Relaxed structures from a DFT study of In on Si's site near the interface of amorphous SiO2 on amorphous InGaZnO4

They can include metastable forms and reference structures, such as a clean host or a free molecule. Learned potentials proposed many of the starting structures, and made any amorphous part.

A periodic cell (Ga20In21O150Si34Zn20, net moment 1 μB), relaxed in r2SCAN:
245
Lattice="11 0 0 0 11 0 0 0 26.3236" pbc="T T T"
O 6.891 4.515 0.018
Si 9.308 10.064 0.117
O 7.615 9.95 0.194
O 4.704 10.257 0.169
O 9.751 0.538 0.445
O 6.707 1.868 0.38
O 1.574 7.444 0.522
Zn 8.824 2.131 0.629
O 4.642 3.744 0.568
Zn 0.482 5.766 0.582
Ga 6.267 0.139 0.73
O 2.163 2.483 0.741
O 2.029 10.389 0.815
In 5.432 5.773 0.949
O 9.585 5.996 1.032
O 6.703 7.422 1.165
O 10.012 9.03 1.18
In 8.685 7.548 1.948
Ga 0.938 8.747 1.877
Zn 3.011 3.878 1.976
In 1.872 1.004 2.204
O 9.044 3.244 2.183
O 1.082 4.736 2.203
O 6.072 10.817 2.504
O 4.314 5.418 2.683
Zn 4.612 9.408 2.656
O 2.703 8.475 2.821
Ga 10.686 3.641 2.865
O 10.956 7.499 3.085
O 6.012 2.882 3.16
O 0.723 10.264 3.155
O 0.443 2.044 3.332
O 3.504 10.95 3.296
O 3.143 2.549 3.436
Zn 7.866 2.523 3.495
Zn 3.674 7.018 3.732
O 8.18 8.575 3.692
Ga 5.578 4.548 3.794
O 7.036 5.682 3.917
Zn 0.818 5.935 3.893
Zn 7.407 10.314 3.877
In 5.029 1.235 3.981
Ga 2.251 9.861 4.144
O 8.569 0.853 4.244
O 5.139 8.257 4.217
O 10.359 4.571 4.496
In 10.655 0.642 4.673
In 9.987 8.226 4.797
O 2.427 6.176 4.928
Zn 6.832 7.454 4.872
Ga 2.563 2.251 5.17
O 6.152 10.921 5.272
O 1.766 0.594 5.39
O 4.78 4.641 5.446
In 8.412 5.004 5.391
O 7.319 3.205 5.554
O 2.678 9.04 5.694
O 10.616 9.875 5.79
O 4.274 1.941 5.887
O 8.617 7.022 5.896
Zn 5 9.347 5.936
O 0.205 7.037 6.104
In 7.942 1.288 6.34
O 10.129 1.907 6.323
O 1.87 3.61 6.252
Zn 10.885 3.705 6.319
Ga 3.163 5.025 6.286
Ga 1.908 7.569 6.507
Ga 5.646 3.561 6.72
O 6.213 7.977 6.894
O 9.466 4.819 7.296
In 2.003 10.53 7.254
O 3.024 6.435 7.443
O 8.197 10.543 7.429
Ga 10.007 6.69 7.508
O 4.244 10.178 7.548
Ga 4.519 0.996 7.609
O 6.154 1.878 7.559
O 6.618 4.968 7.623
Zn 10.063 9.871 7.653
Ga 7.514 8.881 7.823
O 4.015 3.953 7.878
O 2.76 1.319 8.15
O 1.561 8.67 8.153
Zn 5.667 6.671 8.35
O 9.209 8.185 8.328
Zn 10.39 1.722 8.352
O 0.323 0.043 8.503
O 8.506 2.268 8.458
Ga 2.42 3.073 8.47
Ga 7.99 4.09 8.563
O 0.581 3.314 8.765
O 0.352 6.229 8.785
Ga 6.813 1.522 9.344
In 2.28 7.044 9.394
O 4.355 7.693 9.472
O 6.856 9.134 9.538
O 5.071 0.745 9.604
Ga 10.788 4.745 9.667
Zn 4.84 4.223 9.804
In 4.777 9.66 9.75
O 6.617 3.357 9.87
O 8.943 4.923 9.939
Zn 0.971 9.78 10.03
O 3.181 3.094 10.24
O 6.265 6.153 10.38
O 3.468 5.632 10.53
O 2.862 10.219 10.728
O 7.752 0.723 10.761
In 8.482 9.483 10.767
In 3.286 1.206 11.023
O 10.341 10.401 10.961
O 1.388 8.094 11.087
Ga 7.898 5.899 11.193
O 0.525 5.061 11.34
Ga 4.771 6.818 11.312
O 9.777 2.551 11.465
Zn 2.366 4.348 11.496
O 8.932 7.372 11.599
In 7.705 2.759 11.69
Ga 10.686 0.984 11.887
O 1.381 1.649 11.93
O 5.703 2.063 12.032
O 4.775 8.678 11.966
In 0.201 6.989 12.407
O 7.628 4.673 12.547
Zn 10.492 3.98 12.609
O 7.555 9.561 12.637
In 2.704 9.012 12.737
O 4.629 6.084 13.031
O 3.632 1.069 13.156
Zn 7.902 0.272 13.399
O 2.685 4.288 13.38
O 2.169 6.952 13.419
Si 5.18 1.494 13.461
Zn 8.489 8.006 13.494
Ga 5.729 9.249 13.502
O 9.975 0.28 13.579
O 10.33 8.543 13.599
O 10.129 5.666 13.655
O 5.961 0.107 13.822
O 7.956 2.152 13.797
Si 3.259 5.772 13.846
O 1.347 10.181 13.794
In 2.09 2.267 13.977
O 0.188 3.018 14.055
Si 10.82 9.962 14.214
In 6.811 3.983 14.429
O 6.738 7.969 14.418
O 5.237 2.673 14.539
O 4.073 9.201 14.518
In 9.626 2.313 15.056
Si 9.653 5.54 15.206
O 8.764 4.202 15.421
O 6.255 5.55 15.525
O 3.452 5.727 15.459
O 8.65 6.811 15.5
Si 6.999 6.932 15.658
O 10.314 9.95 15.766
O 2.098 2.058 15.977
Si 4.027 9.673 16.089
O 10.938 5.531 16.168
O 5.389 10.502 16.354
O 2.737 10.551 16.46
O 9.827 1.371 16.749
O 7.913 10.613 16.758
Si 3.632 5.126 16.948
Si 9.527 10.813 16.905
O 4.46 3.74 16.967
Si 2.455 1.018 17.123
O 6.586 7.593 17.064
O 4.082 8.432 17.118
Si 6.486 0.13 17.34
O 6.301 1.754 17.325
O 2.13 4.918 17.56
Si 0.578 5.367 17.636
Si 4.966 2.526 17.891
Si 5.184 7.534 17.887
O 3.781 1.438 17.983
O 4.487 6.085 17.956
O 1.284 0.9 18.223
O 0.485 6.84 18.325
O 10.068 10.434 18.385
O 10.69 4.3 18.486
O 6.283 10.626 18.869
Si 0.01 0.547 19.122
O 5.636 8.097 19.348
O 5.364 3.09 19.362
O 10.109 1.856 19.457
O 2.522 7.982 19.655
Si 10.414 3.393 19.803
Si 1.061 7.272 19.76
Si 5.733 9.603 19.981
O 3.169 4.076 20.425
O 4.201 9.883 20.444
O 0.088 8.31 20.535
O 0.538 10.925 20.509
Si 4.741 3.817 20.645
O 1.226 5.928 20.633
O 0.737 3.371 20.728
O 9.182 4.007 20.692
O 5.395 5.28 20.9
Si 3.265 8.662 20.935
Si 1.788 4.507 21.12
O 6.616 9.727 21.321
Si 0.611 9.596 21.394
O 4.046 7.498 21.753
O 2.125 9.291 21.885
O 4.965 2.927 21.977
Si 5.064 6.305 22.104
Si 8.84 3.895 22.268
O 7.544 2.971 22.519
O 6.484 6.942 22.486
O 1.961 4.644 22.714
O 10.762 9.822 22.725
Si 6.681 10.319 22.841
O 6.032 0.796 22.944
O 8.905 7.992 22.863
Si 6.101 2.397 22.993
O 10.163 3.36 23.027
O 8.55 5.352 22.978
O 8.264 10.543 23.143
Si 7.882 6.814 23.236
O 4.428 5.45 23.357
Si 9.394 9.438 23.433
Si 2.964 4.985 23.915
O 6.008 9.34 23.916
O 5.773 2.908 24.502
Si 10.573 3.39 24.596
O 2.417 6.28 24.742
O 0.737 2.299 24.845
O 2.988 3.623 24.804
O 7.626 6.857 24.85
O 9.676 9.389 25.015
O 2.845 9.036 25.099
O 2.987 0.865 25.161
O 10.916 4.884 25.186
O 9.137 3.132 25.35
Si 2.247 2.315 25.449
In 8.729 5.221 25.688
Si 2.783 7.522 25.721
In 6.231 8.389 25.67
Si 3.128 10.419 25.934
Si 5.941 3.197 26.084
O 4.338 7.247 26.211

A periodic cell (Ga20In21O150Si34Zn20, charge +1), relaxed in r2SCAN:
245
Lattice="11 0 0 0 11 0 0 0 26.3236" pbc="T T T"
O 6.884 4.505 0.021
Si 9.3 10.063 0.119
O 7.606 9.94 0.192
O 4.679 10.24 0.214
O 6.694 1.86 0.386
O 9.735 0.53 0.491
O 1.568 7.431 0.524
Zn 8.807 2.127 0.633
O 4.634 3.737 0.579
Zn 0.474 5.755 0.571
Ga 6.26 0.129 0.728
O 2.153 2.472 0.747
O 2.001 10.369 0.821
In 5.424 5.768 0.939
O 9.575 5.976 1.036
O 6.686 7.423 1.17
O 10.005 9.016 1.172
In 8.673 7.539 1.932
Ga 0.929 8.747 1.858
Zn 3.014 3.865 1.967
In 1.859 0.995 2.202
O 9.044 3.228 2.199
O 1.082 4.728 2.202
O 6.072 10.819 2.51
Zn 4.6 9.408 2.614
O 4.315 5.418 2.686
O 2.704 8.469 2.817
Ga 10.687 3.636 2.867
O 10.962 7.497 3.083
O 6.018 2.879 3.17
O 0.716 10.256 3.166
O 3.498 10.945 3.295
O 0.453 2.046 3.355
O 3.153 2.547 3.443
Zn 7.867 2.514 3.509
Zn 3.679 7.015 3.72
O 8.179 8.563 3.69
Ga 5.575 4.545 3.791
O 7.035 5.678 3.93
Zn 0.831 5.932 3.864
Zn 7.404 10.301 3.866
In 5.025 1.23 3.972
Ga 2.254 9.843 4.132
O 5.138 8.268 4.213
O 8.563 0.838 4.262
O 10.362 4.571 4.502
In 10.659 0.629 4.67
In 9.988 8.216 4.787
O 2.426 6.181 4.931
Zn 6.829 7.449 4.861
Ga 2.569 2.244 5.17
O 6.159 10.911 5.272
O 1.765 0.593 5.402
O 4.781 4.63 5.447
In 8.41 5 5.397
O 7.326 3.192 5.566
O 2.676 9.039 5.698
O 10.591 9.87 5.793
O 4.282 1.927 5.898
O 8.617 7.021 5.91
Zn 4.995 9.339 5.925
O 0.2 7.048 6.117
In 7.937 1.272 6.348
O 10.132 1.899 6.328
O 1.88 3.596 6.273
Zn 10.889 3.705 6.302
Ga 3.169 5.02 6.281
Ga 1.911 7.556 6.487
Ga 5.648 3.543 6.718
O 6.21 7.967 6.886
In 2.021 10.529 7.247
O 9.47 4.809 7.301
O 3.018 6.43 7.441
Ga 9.998 6.69 7.51
O 4.264 10.166 7.543
O 8.181 10.548 7.476
Ga 4.539 0.985 7.622
O 6.169 1.863 7.579
O 6.622 4.957 7.618
Zn 10.054 9.872 7.648
Ga 7.506 8.869 7.823
O 4.026 3.952 7.88
O 2.78 1.302 8.183
O 1.569 8.683 8.174
Zn 10.399 1.723 8.34
Zn 5.659 6.645 8.334
O 9.206 8.19 8.344
Ga 2.425 3.069 8.45
O 0.327 0.045 8.491
O 8.525 2.248 8.471
Ga 7.99 4.07 8.554
O 0.587 3.304 8.768
O 0.34 6.229 8.792
Ga 6.851 1.469 9.369
In 2.272 7.027 9.384
O 4.353 7.664 9.464
O 6.851 9.102 9.543
O 5.095 0.712 9.623
Ga 10.777 4.734 9.654
Zn 4.854 4.2 9.809
In 4.778 9.632 9.76
O 6.628 3.327 9.851
O 8.932 4.909 9.938
Zn 0.977 9.749 9.99
O 3.183 3.096 10.229
O 6.239 6.108 10.382
O 3.438 5.626 10.535
In 8.502 9.461 10.733
O 2.856 10.211 10.725
O 7.772 0.709 10.836
O 10.365 10.38 10.924
In 3.296 1.202 10.996
O 1.376 8.09 11.077
Ga 7.885 5.893 11.181
O 0.508 5.046 11.336
Ga 4.756 6.793 11.318
O 9.784 2.562 11.467
Zn 2.35 4.326 11.484
O 8.925 7.357 11.601
In 7.687 2.783 11.668
Ga 10.685 0.972 11.852
O 1.377 1.654 11.897
O 5.642 2.171 12.035
O 4.758 8.652 11.954
In 0.189 6.979 12.395
Zn 10.496 3.968 12.614
O 7.629 4.68 12.553
O 7.559 9.518 12.616
In 2.682 9.024 12.726
O 4.608 6.049 13.031
O 3.614 1.059 13.141
Zn 7.864 0.292 13.206
Si 5.156 1.518 13.433
O 2.634 4.283 13.374
O 2.155 6.957 13.403
O 9.92 0.262 13.516
Zn 8.475 7.99 13.506
Ga 5.705 9.242 13.484
O 10.315 8.532 13.58
O 5.957 0.11 13.708
O 10.152 5.634 13.653
O 7.912 2.133 13.757
Si 3.228 5.763 13.843
O 1.303 10.208 13.759
In 2.069 2.248 13.963
O 0.139 2.949 14.04
Si 10.777 9.965 14.185
In 6.758 3.981 14.408
O 6.709 7.966 14.398
O 4.056 9.225 14.494
O 5.223 2.631 14.579
In 9.551 2.278 15.043
Si 9.63 5.513 15.193
O 8.722 4.184 15.383
O 8.621 6.795 15.439
O 6.218 5.549 15.507
O 3.416 5.724 15.452
Si 6.969 6.926 15.64
O 10.273 9.959 15.731
O 2.096 2.093 15.968
Si 4.024 9.705 16.069
O 10.891 5.504 16.179
O 5.39 10.54 16.298
O 2.729 10.583 16.423
O 9.825 1.369 16.738
O 7.898 10.619 16.776
Si 3.602 5.132 16.947
Si 9.511 10.812 16.9
O 4.449 3.758 16.969
O 6.571 7.59 17.046
Si 2.444 1.038 17.113
O 4.087 8.472 17.103
Si 6.466 0.145 17.332
O 6.294 1.77 17.323
O 2.101 4.91 17.552
Si 0.547 5.349 17.646
Si 4.959 2.542 17.89
O 4.45 6.111 17.937
Si 5.168 7.549 17.877
O 3.772 1.452 17.964
O 1.269 0.915 18.2
O 0.455 6.824 18.328
O 10.078 10.422 18.364
O 10.67 4.276 18.493
O 6.223 10.63 18.849
Si 0.009 0.536 19.114
O 5.625 8.101 19.336
O 5.349 3.093 19.364
O 10.097 1.834 19.46
O 2.495 7.957 19.66
Si 10.4 3.371 19.813
Si 1.03 7.255 19.766
Si 5.697 9.606 19.975
O 3.154 4.085 20.42
O 4.163 9.868 20.436
O 0.06 8.299 20.535
O 0.562 10.904 20.483
Si 4.724 3.82 20.648
O 1.187 5.91 20.64
O 0.728 3.35 20.731
O 9.168 3.987 20.699
O 5.387 5.278 20.903
Si 3.239 8.642 20.939
Si 1.77 4.495 21.123
O 6.58 9.736 21.315
Si 0.594 9.585 21.388
O 4.037 7.49 21.753
O 2.098 9.26 21.896
O 4.943 2.928 21.981
Si 5.055 6.3 22.11
Si 8.825 3.883 22.275
O 7.523 2.967 22.529
O 6.475 6.938 22.497
O 1.951 4.627 22.717
O 10.729 9.845 22.701
Si 6.647 10.317 22.84
O 6.002 0.795 22.947
O 8.897 7.989 22.873
Si 6.078 2.394 22.995
O 10.148 3.344 23.032
O 8.543 5.343 22.988
O 8.23 10.535 23.147
Si 7.877 6.809 23.239
O 4.418 5.444 23.361
Si 9.375 9.446 23.427
Si 2.954 4.972 23.915
O 5.969 9.343 23.92
O 5.752 2.902 24.508
Si 10.563 3.373 24.598
O 2.403 6.265 24.745
O 2.978 3.612 24.812
O 0.728 2.283 24.852
O 7.621 6.852 24.856
O 9.677 9.415 25.008
O 2.835 9.025 25.105
O 2.979 0.851 25.178
O 10.905 4.869 25.187
O 9.129 3.118 25.357
Si 2.237 2.304 25.452
In 8.721 5.209 25.68
Si 2.773 7.508 25.718
In 6.223 8.376 25.659
Si 3.111 10.404 25.945
Si 5.929 3.189 26.086
O 4.33 7.238 26.207

A periodic cell (Ga20In21O150Si34Zn20, net moment 1 μB), relaxed in r2SCAN:
245
Lattice="11 0 0 0 11 0 0 0 26.3236" pbc="T T T"
O 6.885 4.522 0.036
Si 9.282 10.057 0.129
O 4.709 10.266 0.106
O 7.593 9.955 0.21
O 9.742 0.536 0.405
O 6.697 1.875 0.377
O 4.625 3.752 0.549
O 1.547 7.458 0.507
Zn 8.822 2.13 0.607
Zn 0.464 5.77 0.579
Ga 6.246 0.149 0.721
O 2.159 2.49 0.717
O 2.043 10.405 0.796
In 5.407 5.782 0.945
O 9.565 6.008 1.012
O 6.669 7.435 1.158
O 9.984 9.041 1.208
In 8.651 7.543 1.938
Ga 0.915 8.727 1.885
Zn 2.995 3.876 1.968
In 1.878 1.001 2.183
O 9.038 3.242 2.162
O 1.07 4.734 2.189
O 6.046 10.805 2.489
O 4.297 5.404 2.68
Zn 4.601 9.388 2.657
Ga 10.681 3.629 2.847
O 2.694 8.462 2.807
O 5.992 2.87 3.145
O 10.949 7.479 3.081
O 0.714 10.247 3.142
O 0.431 2.024 3.296
O 3.496 10.935 3.29
O 3.126 2.531 3.415
Zn 7.85 2.524 3.469
Zn 3.654 7.004 3.729
O 8.158 8.561 3.681
Ga 5.561 4.532 3.793
Zn 7.398 10.303 3.85
O 7.021 5.661 3.896
Zn 0.807 5.919 3.902
In 5.023 1.219 3.971
Ga 2.242 9.85 4.133
O 8.553 0.849 4.211
O 5.126 8.234 4.207
O 10.358 4.549 4.482
In 10.642 0.627 4.64
In 9.971 8.212 4.783
O 2.422 6.156 4.928
Zn 6.821 7.428 4.859
Ga 2.543 2.226 5.151
O 6.153 10.899 5.256
O 1.744 0.567 5.376
In 8.415 4.978 5.365
O 7.313 3.196 5.532
O 4.772 4.62 5.455
O 2.648 9.02 5.68
O 10.509 9.884 5.782
O 4.254 1.914 5.861
O 8.606 6.989 5.859
Zn 4.996 9.324 5.913
O 0.197 7.031 6.089
O 1.857 3.59 6.215
In 7.951 1.27 6.308
O 10.134 1.881 6.296
Zn 10.88 3.683 6.319
Ga 3.144 4.989 6.284
Ga 1.902 7.548 6.508
Ga 5.648 3.548 6.725
O 6.202 7.951 6.873
In 1.983 10.514 7.248
O 9.46 4.804 7.286
O 2.994 6.391 7.447
O 6.156 1.857 7.514
Ga 9.991 6.673 7.482
O 4.231 10.154 7.513
O 8.114 10.572 7.524
Ga 4.519 0.975 7.567
O 6.608 4.943 7.646
Zn 10.009 9.87 7.661
Ga 7.492 8.855 7.816
O 4.008 3.911 7.902
O 2.766 1.296 8.138
O 1.582 8.654 8.147
Zn 10.405 1.7 8.341
Zn 5.669 6.64 8.341
O 9.186 8.166 8.27
O 8.525 2.253 8.397
O 0.296 0.005 8.496
Ga 2.421 3.034 8.518
Ga 7.985 4.05 8.57
O 0.58 3.305 8.737
O 0.325 6.235 8.782
Ga 6.896 1.425 9.257
In 2.262 7.029 9.392
O 4.353 7.649 9.449
O 5.1 0.69 9.532
O 6.807 9 9.535
Ga 10.785 4.734 9.638
In 4.758 9.618 9.687
Zn 4.874 4.205 9.816
O 6.623 3.262 9.853
O 8.947 4.853 9.95
Zn 0.962 9.829 10.061
O 3.142 3.091 10.296
O 6.235 6.04 10.413
O 3.463 5.629 10.543
O 7.723 0.635 10.7
In 8.346 9.535 10.793
O 2.9 10.244 10.781
In 3.54 1.22 11.015
O 10.269 10.22 11.002
O 1.388 8.086 11.078
O 1.274 1.151 11.213
Ga 7.872 5.753 11.239
O 0.557 5.017 11.306
Ga 4.767 6.798 11.311
O 9.746 2.447 11.526
Zn 2.41 4.388 11.551
In 7.612 2.56 11.69
O 8.905 7.222 11.652
Ga 10.558 0.831 11.89
O 5.478 2.049 12.012
O 4.735 8.634 11.953
In 0.144 6.957 12.348
Zn 10.572 3.87 12.562
O 7.578 4.49 12.559
In 2.673 8.996 12.725
O 7.495 9.468 12.701
O 4.614 6.118 13.06
O 3.428 1.161 13.21
O 2.135 6.982 13.447
Si 5.038 1.465 13.461
O 2.66 4.373 13.457
Zn 8.44 7.907 13.477
Ga 5.684 9.156 13.5
Zn 7.781 0.144 13.558
O 9.893 0.142 13.595
O 10.252 5.494 13.635
O 10.297 8.415 13.646
O 5.793 0.051 13.725
O 0.421 2.543 13.688
O 7.916 2.025 13.832
O 1.288 10.114 13.764
Si 3.257 5.865 13.896
Si 10.786 9.846 14.223
In 2.37 2.525 14.385
O 6.667 7.832 14.413
In 6.832 3.81 14.476
O 4.045 9.166 14.547
O 5.133 2.594 14.598
In 9.783 2.187 14.853
Si 9.695 5.431 15.16
O 8.891 4.039 15.354
O 8.635 6.66 15.408
O 3.464 5.778 15.508
O 6.284 5.385 15.567
Si 6.987 6.797 15.631
O 10.316 9.848 15.788
O 10.963 5.518 16.148
Si 4.056 9.703 16.093
O 1.978 2.149 16.288
O 5.423 10.542 16.319
O 2.784 10.625 16.46
O 10.011 1.343 16.613
O 7.945 10.738 16.651
Si 9.571 10.83 16.854
O 4.391 3.745 17.013
Si 3.629 5.171 17.001
O 6.625 7.497 17.036
O 4.153 8.487 17.153
Si 6.519 0.184 17.296
Si 2.459 0.999 17.288
O 6.296 1.805 17.315
O 2.122 4.986 17.598
Si 0.564 5.42 17.638
Si 4.969 2.549 17.928
Si 5.244 7.545 17.889
O 4.503 6.117 17.992
O 3.818 1.427 18.084
O 0.466 6.904 18.303
O 1.342 0.73 18.412
O 10.004 10.472 18.374
O 10.661 4.372 18.486
O 6.375 10.637 18.816
Si 10.94 0.542 19.173
O 5.738 8.114 19.331
O 10.096 1.912 19.369
O 5.407 3.13 19.376
O 2.532 8.036 19.608
Si 1.084 7.306 19.734
Si 10.392 3.435 19.777
Si 5.807 9.631 19.939
O 3.162 4.014 20.418
O 4.261 9.916 20.352
O 1.289 5.94 20.562
O 0.122 8.315 20.555
O 0.272 10.957 20.633
O 0.714 3.396 20.701
Si 4.741 3.829 20.656
O 9.163 4.029 20.679
O 5.336 5.318 20.884
Si 3.288 8.737 20.87
Si 1.79 4.51 21.089
O 6.66 9.774 21.293
Si 0.594 9.609 21.431
O 4.037 7.57 21.718
O 2.164 9.437 21.788
O 4.982 2.943 21.986
Si 5.028 6.354 22.083
Si 8.837 3.913 22.259
O 7.556 2.972 22.508
O 6.463 6.957 22.457
O 1.942 4.673 22.683
O 10.847 9.691 22.839
Si 6.744 10.338 22.823
O 8.884 7.982 22.855
O 6.077 0.806 22.954
Si 6.119 2.407 22.998
O 10.168 3.389 23.009
O 8.523 5.359 22.974
O 8.338 10.551 23.103
Si 7.848 6.82 23.229
O 4.391 5.503 23.334
Si 9.41 9.402 23.455
Si 2.935 5.011 23.895
O 6.083 9.342 23.887
O 5.785 2.93 24.498
Si 10.563 3.403 24.582
O 2.381 6.298 24.728
O 0.728 2.312 24.826
O 2.972 3.642 24.773
O 7.58 6.851 24.84
O 9.617 9.332 25.044
O 2.979 0.881 25.127
O 2.829 9.047 25.074
O 10.901 4.894 25.18
O 9.124 3.138 25.326
Si 2.24 2.33 25.426
In 8.709 5.227 25.672
Si 2.757 7.537 25.708
In 6.207 8.407 25.663
Si 3.122 10.435 25.903
Si 5.936 3.209 26.085
O 4.312 7.255 26.197

A periodic cell (Ga20In21O150Si34Zn20, charge -1), relaxed in r2SCAN:
245
Lattice="11 0 0 0 11 0 0 0 26.3236" pbc="T T T"
O 6.892 4.516 0.004
Si 9.306 10.05 0.107
O 4.725 10.263 0.112
O 7.615 9.946 0.177
O 9.751 0.531 0.399
O 6.712 1.865 0.361
O 4.644 3.741 0.548
O 1.568 7.446 0.508
Zn 8.83 2.122 0.624
Zn 0.481 5.761 0.586
Ga 6.27 0.138 0.719
O 2.173 2.483 0.722
O 2.053 10.401 0.794
In 5.431 5.769 0.95
O 9.582 5.998 1.015
O 6.701 7.418 1.151
O 10.007 9.027 1.178
In 8.683 7.54 1.948
Ga 0.938 8.723 1.889
Zn 3 3.874 1.981
In 1.887 0.997 2.192
O 9.028 3.24 2.168
O 1.076 4.726 2.192
O 6.079 10.798 2.485
O 4.305 5.398 2.671
Zn 4.633 9.386 2.678
Ga 10.678 3.625 2.848
O 2.71 8.46 2.807
O 6.001 2.863 3.133
O 10.953 7.478 3.076
O 0.733 10.244 3.134
O 0.411 2.009 3.273
O 3.518 10.932 3.271
O 3.122 2.527 3.422
Zn 7.862 2.517 3.498
Zn 3.67 7.001 3.729
O 8.186 8.577 3.675
Ga 5.577 4.527 3.783
O 7.033 5.662 3.879
Zn 0.802 5.915 3.92
Zn 7.407 10.307 3.881
In 5.033 1.218 3.975
Ga 2.261 9.859 4.134
O 8.572 0.842 4.24
O 5.148 8.22 4.209
O 10.354 4.547 4.474
In 10.664 0.625 4.656
In 9.986 8.218 4.793
O 2.433 6.158 4.92
Zn 6.838 7.435 4.865
Ga 2.572 2.238 5.177
O 6.131 10.883 5.25
O 1.781 0.571 5.354
O 4.782 4.628 5.434
In 8.409 4.989 5.372
O 7.326 3.186 5.513
O 2.704 9.019 5.668
O 8.605 7.004 5.843
O 10.651 9.857 5.777
O 4.29 1.94 5.864
Zn 4.995 9.322 5.943
O 0.214 7.005 6.072
O 1.862 3.615 6.205
In 7.981 1.292 6.347
O 10.167 1.882 6.308
Zn 10.891 3.691 6.322
Ga 3.168 5.007 6.292
Ga 1.919 7.553 6.489
Ga 5.641 3.543 6.712
O 6.217 7.964 6.894
In 2 10.509 7.239
O 9.476 4.81 7.257
O 3.053 6.434 7.431
O 8.224 10.514 7.39
O 6.161 1.855 7.523
Ga 10.036 6.655 7.498
O 4.232 10.168 7.544
Ga 4.512 0.988 7.607
O 6.623 4.953 7.592
Zn 10.093 9.83 7.652
Ga 7.528 8.863 7.822
O 4.008 3.935 7.869
O 2.736 1.33 8.052
O 1.55 8.642 8.1
O 9.224 8.149 8.267
Zn 10.395 1.704 8.361
O 8.516 2.28 8.389
Zn 5.657 6.671 8.35
O 0.328 0.021 8.51
Ga 2.424 3.05 8.507
Ga 7.984 4.082 8.553
O 0.582 3.301 8.764
O 0.38 6.191 8.762
Ga 6.821 1.503 9.305
In 2.276 7.059 9.386
O 4.35 7.712 9.476
O 6.865 9.13 9.529
O 5.047 0.765 9.565
Ga 10.79 4.731 9.678
O 6.613 3.339 9.843
Zn 4.844 4.22 9.827
In 4.784 9.68 9.767
O 8.945 4.953 9.885
Zn 1 9.872 10.104
O 3.185 3.091 10.244
O 6.25 6.131 10.365
O 3.454 5.638 10.53
O 7.724 0.722 10.686
In 8.441 9.678 10.775
O 2.895 10.29 10.781
O 10.367 10.463 11.011
O 1.399 8.132 11.066
In 3.428 1.263 11.164
Ga 7.901 5.885 11.176
O 0.51 5.081 11.347
Ga 4.767 6.827 11.302
O 9.743 2.593 11.465
Zn 2.339 4.344 11.497
O 8.941 7.352 11.581
In 7.628 2.653 11.689
Ga 10.702 1.07 11.906
O 1.418 1.704 11.952
O 4.79 8.691 11.96
O 5.525 2.112 12.056
In 0.174 7.026 12.37
O 7.632 4.621 12.502
Zn 10.387 4.035 12.611
In 2.716 9.03 12.743
O 7.572 9.578 12.655
O 4.633 6.111 13.029
O 3.596 1.069 13.324
O 2.703 4.309 13.377
O 2.163 6.969 13.399
Zn 8.486 7.998 13.437
Zn 7.909 0.257 13.5
Si 5.156 1.529 13.535
Ga 5.751 9.276 13.492
O 10.002 0.322 13.611
O 10.323 8.567 13.587
O 10.093 5.725 13.659
O 5.953 0.126 13.817
O 7.947 2.154 13.797
Si 3.258 5.798 13.834
O 1.357 10.174 13.811
In 2.055 2.324 14.012
O 0.17 3.099 14.055
Si 10.826 9.976 14.21
In 6.803 4.006 14.402
O 6.749 7.976 14.407
O 4.087 9.2 14.521
O 5.29 2.663 14.648
In 9.63 2.338 15.041
Si 9.639 5.567 15.211
O 8.756 4.223 15.416
O 6.257 5.57 15.522
O 3.443 5.754 15.453
O 8.65 6.83 15.559
Si 7.001 6.953 15.655
O 10.32 9.95 15.768
O 2.042 2.106 16.023
Si 4.025 9.703 16.077
O 10.939 5.549 16.159
O 5.387 10.526 16.36
O 2.739 10.593 16.438
O 9.842 1.385 16.735
O 7.916 10.639 16.738
Si 3.627 5.154 16.94
Si 9.534 10.829 16.889
O 4.452 3.77 16.984
Si 2.446 1.045 17.127
O 6.565 7.629 17.052
O 4.062 8.477 17.131
Si 6.492 0.15 17.332
O 6.311 1.772 17.342
O 2.127 4.946 17.562
Si 0.575 5.39 17.623
Si 4.969 2.544 17.881
Si 5.169 7.566 17.875
O 3.782 1.459 17.978
O 4.472 6.119 17.95
O 1.301 0.882 18.254
O 0.483 6.863 18.319
O 10.056 10.451 18.38
O 10.686 4.328 18.482
O 6.305 10.634 18.862
Si 10.998 0.558 19.12
O 5.629 8.111 19.344
O 10.105 1.877 19.442
O 5.37 3.098 19.359
O 2.526 8.01 19.646
Si 1.07 7.29 19.748
Si 10.41 3.413 19.788
Si 5.746 9.615 19.969
O 3.166 4.067 20.422
O 4.217 9.906 20.444
O 0.097 8.32 20.535
O 0.489 10.944 20.527
Si 4.74 3.821 20.637
O 1.248 5.946 20.619
O 0.729 3.392 20.719
O 9.178 4.022 20.683
O 5.38 5.291 20.887
Si 3.273 8.688 20.924
Si 1.789 4.518 21.109
O 6.633 9.731 21.309
Si 0.609 9.609 21.395
O 4.042 7.517 21.745
O 2.132 9.326 21.869
O 4.97 2.933 21.971
Si 5.056 6.318 22.09
Si 8.841 3.898 22.259
O 7.549 2.966 22.504
O 6.482 6.943 22.467
O 1.956 4.656 22.703
O 10.776 9.802 22.741
O 8.902 7.986 22.845
Si 6.694 10.317 22.83
O 6.042 0.794 22.933
Si 6.106 2.396 22.982
O 10.164 3.365 23.017
O 8.542 5.35 22.973
O 8.278 10.54 23.137
Si 7.875 6.815 23.227
O 4.423 5.463 23.343
Si 9.397 9.424 23.43
Si 2.96 4.994 23.904
O 6.022 9.329 23.895
O 5.78 2.909 24.488
Si 10.575 3.394 24.587
O 2.413 6.287 24.73
O 0.743 2.305 24.827
O 2.99 3.628 24.784
O 7.617 6.858 24.838
O 9.668 9.355 25.011
O 2.993 0.871 25.129
O 2.849 9.037 25.082
O 10.917 4.887 25.175
O 9.142 3.131 25.341
Si 2.253 2.318 25.433
In 8.727 5.221 25.677
Si 2.78 7.527 25.714
In 6.22 8.395 25.666
Si 3.14 10.427 25.91
Si 5.945 3.196 26.073
O 4.334 7.245 26.204
